Simulation summary

* K3TaSe3S (#8): PET-OMAD-S (machine-learned potential) bulk modulus B 18 GPa
* HfTaB4 (#191): DFT (PBEsol) bulk modulus B 292 GPa
* TaNbSi (Fmmm): DFT (PBEsol) bulk modulus B 215 GPa
* Cd2YBiO6 (#146): DFT (PBEsol) bulk modulus B 140 GPa